Computed values

| Crystal | Space group | System | Functional | Remark | Result |
|---|---|---|---|---|---|
| GaAs | - | (110) slab, t_film = 6.1 Å | PBE | - | mean nearest-neighbor separation 2.488 angstrom; film thickness (nucleus to nucleus) 4.552 angstrom; shortest interatomic distance 2.473 angstrom |
| In2NSb | R3m, rhombohedral | (11-20) slab, t_film = 5.8 Å | PBEsol | - | mean nearest-neighbor separation 2.303 angstrom; film thickness (nucleus to nucleus) 5.060 angstrom; shortest interatomic distance 2.082 angstrom |
| Cd2SeTe | Pmn21 | (100) surface, 4.4 Å film | r2SCAN | - | mean nearest-neighbor separation 2.633 angstrom; film thickness (nucleus to nucleus) 2.963 angstrom; shortest interatomic distance 2.583 angstrom |
| CoHf | - | (110) thin film, roughly 9 Å in thickness, outermost Hf sites occupied by Be | PBEsol | - | mean nearest-neighbor separation 2.310 angstrom; thickness between the outermost atoms 5.806 angstrom; nearest-neighbor distance between a substituted site and the rest of the film 2.242 angstrom |
| rock-salt AgBr | - | (001) slab, t_film = 8.8 Å | PBE | - | mean nearest-neighbor separation 2.880 angstrom; film thickness (nucleus to nucleus) 5.966 angstrom; shortest interatomic distance 2.836 angstrom |
| ordered InBr0.75Cl0.25 | - | free-standing 2D crystal | PBEsol | - | mean nearest-neighbor separation 2.917 angstrom; thickness between the outermost atoms 3.554 angstrom; a-axis length 6.273 angstrom; mean Cl–neighbor distance (5 nearest neighbors) 3.115 angstrom; mean Br–neighbor distance (5 nearest neighbors) 3.138 angstrom |
| BiSbS3 | R3m, rhombohedral | free-standing 2D crystal, 3-layer | PBE+D3(BJ) | - | mean nearest-neighbor separation 2.734 angstrom; thickness between the outermost atoms 24.85 angstrom; average layer-to-layer distance 9.144 angstrom |
| ordered In0.5Ga0.5S0.5Se0.5 | P3m1, trigonal | free-standing 2D crystal, 2-layer | PBE+D3(BJ) | - | mean nearest-neighbor separation 2.509 angstrom; thickness between the outermost atoms 13.15 angstrom; average layer-to-layer distance 8.005 angstrom |
| PdNiGe2 | Pmn21, orthorhombic | (100) slab, t_film = 5.2 Å | PBEsol | - | mean nearest-neighbor separation 2.352 angstrom; film thickness (nucleus to nucleus) 3.530 angstrom; shortest interatomic distance 2.298 angstrom |
| MgAl2 | Cmcm, orthorhombic | (100) slab, t_film = 6.2 Å | PBE | - | mean nearest-neighbor separation 2.878 angstrom; film thickness (nucleus to nucleus) 4.397 angstrom; shortest interatomic distance 2.815 angstrom |
| LaCoAl4 | Pmma | (001) surface, 13.8 Å film | PBEsol | - | mean nearest-neighbor separation 2.538 angstrom; film thickness (nucleus to nucleus) 12.12 angstrom; shortest interatomic distance 2.279 angstrom |
| ThRu2Ge2 | I4/mmm, tetragonal | (100) slab, t_film = 4.2 Å | r2SCAN | - | mean nearest-neighbor separation 2.506 angstrom; film thickness (nucleus to nucleus) 3.174 angstrom; shortest interatomic distance 2.493 angstrom |
| KO3Cl phase II | R3m | (11-20) surface, 17.1 Å film | r2SCAN | - | mean nearest-neighbor separation 1.757 angstrom; film thickness (nucleus to nucleus) 16.11 angstrom; shortest interatomic distance 1.490 angstrom |
| Hf4ZrC2N3 | Imm2, orthorhombic | (010) slab, t_film = 9.2 Å | PBE | - | mean nearest-neighbor separation 2.205 angstrom; film thickness (nucleus to nucleus) 6.988 angstrom; shortest interatomic distance 2.108 angstrom |
| B1 LiCl | - | (110) slab, t_film = 3.6 Å | r2SCAN | - | mean nearest-neighbor separation 2.293 angstrom; film thickness (nucleus to nucleus) 1.935 angstrom; shortest interatomic distance 2.293 angstrom |
| PdTa2S2Se4 | C2/m, monoclinic | free-standing 2D crystal, 2-layer | PBE+D3(BJ) | - | mean nearest-neighbor separation 2.465 angstrom; thickness between the outermost atoms 10.03 angstrom; average layer-to-layer distance 6.033 angstrom |
| Ag2CuSn | Pmn21, orthorhombic | (100) slab, t_film = 9.5 Å | PBE | - | mean nearest-neighbor separation 2.819 angstrom; film thickness (nucleus to nucleus) 7.259 angstrom; shortest interatomic distance 2.716 angstrom |
| RhAuPb4 | I422, tetragonal | (100) slab, t_film = 7.1 Å | PBE | - | mean nearest-neighbor separation 2.802 angstrom; film thickness (nucleus to nucleus) 5.585 angstrom; shortest interatomic distance 2.724 angstrom |
| CoAuIn4 | R-3m, rhombohedral | (11-20) slab, t_film = 4.5 Å | PBE | - | mean nearest-neighbor separation 2.657 angstrom; film thickness (nucleus to nucleus) 2.456 angstrom; shortest interatomic distance 2.577 angstrom |
| RhGe | - | (001) thin film, roughly 10 Å in thickness, outermost Ge sites occupied by Si | PBE | - | mean nearest-neighbor separation 2.409 angstrom; thickness between the outermost atoms 7.955 angstrom; nearest-neighbor distance between a substituted site and the rest of the film 2.328 angstrom |
| NaTl-type LiCd | Fd-3m | (111) surface, 11.5 Å film | PBEsol | - | mean nearest-neighbor separation 2.791 angstrom; film thickness (nucleus to nucleus) 10.18 angstrom; shortest interatomic distance 2.771 angstrom |
| LiGaS2 | Pna21 | (110) surface, 10.1 Å film | PBEsol | - | mean nearest-neighbor separation 2.266 angstrom; film thickness (nucleus to nucleus) 10.15 angstrom; shortest interatomic distance 2.169 angstrom |
| CrNi3 | P-6m2, hexagonal | (11-20) slab, t_film = 4.9 Å | PBEsol | doubtful | mean nearest-neighbor separation 2.378 angstrom; film thickness (nucleus to nucleus) 3.658 angstrom; shortest interatomic distance 2.364 angstrom |
| orthorhombic MgGeN2 | Pna21 | (010) surface, 16.6 Å film | PBE | - | mean nearest-neighbor separation 1.907 angstrom; film thickness (nucleus to nucleus) 15.29 angstrom; shortest interatomic distance 1.758 angstrom |